First-principles data

When the hop of a host Al atom into an adjacent Al vacancy in Al6Re in Cmcm, #63 (2.51 Å jump with fractional vector 0, -0.26, -0.2, from the 8f Al site to an equivalent one) is calculated with PBEsol (remark: not checked against measurements), the saddle-point energy relative to the initial state is 0.57 eV.
When the jump of one solute Si atom into a neighboring Nb vacancy in Nb in Im-3m (2.86 Å jump with fractional vector 0.5, 0.5, 0.5) is calculated with RPBE (remark: not checked against measurements), the saddle-point energy relative to the initial state is 0.66 eV.
We ran PBEsol on the hop of a single Zr impurity into an adjacent Ta vacancy in tantalum in Im-3m, #229 (2.86 Å jump with fractional vector 0.5, 0.5, 0.5) (remark: not checked against measurements) and found that its saddle-point energy relative to the initial state is 0.39 eV.
When the hop of a host Al atom into an adjacent Al vacancy in Al4Ca in I4/mmm, #139 (2.65 Å jump with fractional vector 0, 0.5, 0.14, from the 4d Al site to the 4e Al site) is calculated with r2SCAN (remark: not checked against measurements), the saddle-point energy relative to the initial state is 0.19 eV and the reverse migration barrier is 0.08 eV.
When the hop of a host Ti atom into an adjacent Ti vacancy in titanium disilicide in Cmcm, #63 (3.31 Å jump with fractional vector 0, -0.21, 0.5) is calculated with PBEsol (remark: not checked against measurements), the saddle-point energy relative to the initial state is 4.87 eV.
When the hop of a single V impurity into an adjacent Mo vacancy in molybdenum in Im-3m, #229 (2.73 Å jump with fractional vector 0.5, 0.5, 0.5) is calculated with PBEsol (remark: not checked against measurements), the saddle-point energy relative to the initial state is 1.27 eV.
When the hop of a host Ni atom into an adjacent Ni vacancy in Al3Ni5 in Cmmm, #65 (2.6 Å jump with fractional vector 0.28, 0, 0.5, from the 2a Ni site to the 4h Ni site, with the a axis shorter than b) is calculated with RPBE (remark: not checked against measurements), the saddle-point energy relative to the initial state is 1.66 eV and the reverse migration barrier is 1.32 eV.
When the hop of a single Ga impurity into an adjacent Ag vacancy in silver in Fm-3m, #225 (2.9 Å jump with fractional vector 0, 0.5, 0.5) is calculated with r2SCAN (remark: not checked against measurements), the saddle-point energy relative to the initial state is 0.29 eV.
We ran PBEsol on the hop of a host Al atom into an adjacent Al vacancy in rhodium aluminide in Pm-3m, #221 (2.98 Å jump with fractional vector 1, 0, 0) (remark: not checked against measurements) and found that its saddle-point energy relative to the initial state is 2.11 eV.
We ran PBEsol on the hop of a host Al atom into an adjacent Al vacancy in Al3Y in P63/mmc, #194 (2.78 Å jump with fractional vector 0.14, -0.14, 0.5) (remark: not checked against measurements) and found that its saddle-point energy relative to the initial state is 0.83 eV.
We ran PBEsol on the hop of a host Nb atom into an adjacent Nb vacancy in triniobium aluminide in Pm-3n, #223 (2.59 Å jump with fractional vector 0.5, 0, 0) (remark: not checked against measurements; the lattice has imaginary phonons in one or more functionals) and found that its saddle-point energy relative to the initial state is 0.32 eV.
We ran r2SCAN on the hop of a single W impurity into an adjacent Al vacancy in aluminum in Fm-3m, #225 (2.83 Å jump with fractional vector 0, 0.5, 0.5) (remark: not checked against measurements) and found that its saddle-point energy relative to the initial state is 2.33 eV.
We ran r2SCAN on the jump of one solute Sb atom into a neighboring Rh vacancy in Rh in Fm-3m (2.69 Å jump with fractional vector 0, 0.5, 0.5) (remark: not checked against measurements) and found that its saddle-point energy relative to the initial state is 0.88 eV.
When the hop of a host Mo atom into an adjacent Mo vacancy in pentamolybdenum trisilicide in I4/mcm, #140 (2.45 Å jump with fractional vector 0, 0, -0.5, from the 4b Mo site to an equivalent one) is calculated with r2SCAN (remark: not checked against measurements), the saddle-point energy relative to the initial state is 2.11 eV.
We ran PBEsol on the hop of a host Si atom into an adjacent Si vacancy in pentatitanium trisilicide in P63/mcm, #193 (3.02 Å jump with fractional vector -0.22, 0, 0.5) (remark: not checked against measurements; not relaxed in its magnetic state) and found that its saddle-point energy relative to the initial state is 2.19 eV.
We ran r2SCAN on the hop of a single Sb impurity into an adjacent Ru vacancy in ruthenium in P63/mmc, #194 (2.64 Å jump with fractional vector 0.33, 0.67, 0.5) (remark: not checked against measurements) and found that its saddle-point energy relative to the initial state is 0.88 eV.
When the jump of one host Si atom into a neighboring Si vacancy in NbSi2 in P6222 (2.56 Å jump with fractional vector 0.32, 0.16, 0.33) is calculated with PBEsol (remark: not checked against measurements), the saddle-point energy relative to the initial state is 0.84 eV.
We ran r2SCAN on the jump of one solute Co atom into a neighboring W vacancy in W in Im-3m (2.74 Å jump with fractional vector 0.5, 0.5, 0.5) (remark: not checked against measurements) and found that its saddle-point energy relative to the initial state is 0.92 eV.
When the hop of a single Ta impurity into an adjacent Ir vacancy in iridium in Fm-3m, #225 (2.72 Å jump with fractional vector 0, 0.5, 0.5) is calculated with RPBE (remark: not checked against measurements), the saddle-point energy relative to the initial state is 2.20 eV.
We ran RPBE on the jump of one host Zr atom into a neighboring Zr vacancy in Zr4Al3 in P6/mmm (3.4 Å jump with fractional vector 0.33, 0.67, 0.24, from the 2e Zr site to the 2d Zr site) (remark: not checked against measurements) and found that its saddle-point energy relative to the initial state is 1.62 eV and its reverse migration barrier is 2.98 eV.
We ran RPBE on the hop of a host Pd atom into an adjacent Pd vacancy in Al3Pd2 in P-3m1, #164 (4.22 Å jump with fractional vector 1, 1, 0) (remark: not checked against measurements; the jump passes through an intermediate minimum) and found that its saddle-point energy relative to the initial state is 2.04 eV.
When the hop of a host Hf atom into an adjacent Hf vacancy in hafnium disilicide in Cmcm, #63 (3.64 Å jump with fractional vector 0, 0, -1) is calculated with RPBE (remark: not checked against measurements; another atom leaves its site on the way), the saddle-point energy relative to the initial state is 5.06 eV.
When the hop of a single Ta impurity into an adjacent Cu vacancy in copper in Fm-3m, #225 (2.53 Å jump with fractional vector 0, 0.5, 0.5) is calculated with r2SCAN (remark: not checked against measurements; may depend on the cell's size), the saddle-point energy relative to the initial state is 0.55 eV.
When the hop of a host Pt atom into an adjacent Pt vacancy in Al3Pt2 in P-3m1, #164 (2.98 Å jump with fractional vector 0.33, 0.67, -0.33) is calculated with PBEsol (remark: not checked against measurements), the saddle-point energy relative to the initial state is 3.08 eV.
We ran r2SCAN on the jump of one host Si atom into a neighboring Si vacancy in ScSi in Cmcm (3.99 Å jump with fractional vector -1, 0, 0) (remark: not checked against measurements; not relaxed in its magnetic state) and found that its saddle-point energy relative to the initial state is 3.99 eV.
We ran PBEsol on the jump of one host Si atom into a neighboring Si vacancy in IrSi in Pnma (3.61 Å jump with fractional vector 0.14, -0.5, -0.5) (remark: not checked against measurements; the crystal distorts easily, so it may depend on the cell; may depend on the cell's size) and found that its saddle-point energy relative to the initial state is 1.64 eV.
We ran PBEsol on the jump of one host Lu atom into a neighboring Lu vacancy in Al2Lu in Fd-3m (3.34 Å jump with fractional vector 0.25, 0.25, 0.25) (remark: not checked against measurements) and found that its saddle-point energy relative to the initial state is 0.89 eV.
We ran r2SCAN on the hop of a host Ni atom into an adjacent Ni vacancy in Al3Ni in Pnma, #62 (3.77 Å jump with fractional vector 0.5, 0, -0.39) (remark: not checked against measurements; the jump passes through an intermediate minimum) and found that its saddle-point energy relative to the initial state is 3.05 eV.
When the hop of a host Al atom into an adjacent Al vacancy in Al3Ir in P63/mmc, #194 (2.8 Å jump with fractional vector 0.67, 0.33, -0.17, from the 2b Al site to the 4f Al site) is calculated with r2SCAN (remark: not checked against measurements; the lattice has imaginary phonons in one or more functionals; the jump passes through an intermediate minimum), the saddle-point energy relative to the initial state is 1.11 eV and the reverse migration barrier is 0.04 eV.
When the hop of a host Al atom into an adjacent Al vacancy in purple plague in Fm-3m, #225 (3.01 Å jump with fractional vector 0, 0, 0.5) is calculated with PBEsol (remark: not checked against measurements), the saddle-point energy relative to the initial state is 0.96 eV.
We ran r2SCAN on the jump of one host Zr atom into a neighboring Zr vacancy in Zr2Si in I4/mcm (2.96 Å jump with fractional vector -0.32, -0.32, 0) (remark: not checked against measurements; not relaxed in its magnetic state) and found that its saddle-point energy relative to the initial state is 0.80 eV.
When the hop of a host Si atom into an adjacent Si vacancy in zirconium monosilicide in Cmcm, #63 (2.44 Å jump with fractional vector 0, -0.16, -0.5) is calculated with RPBE (remark: not checked against measurements), the saddle-point energy relative to the initial state is 0.69 eV.